hybrid DFT (HSE06) gives PbZn<sub>3</sub>Se<sub>4</sub> (Pm-3m) (remark: doubtful: the cell and its end members may not have kept one structure) an energy of mixing from PbSe and ZnSe in the Fm-3m structure of 138.2 meV/atom.